Q: What does HSE06 give for orthorhombic scandium zinc silicide Sc2Zn3Si (space group #69)?
A: The mean atomic volume is 17 A^3/atom.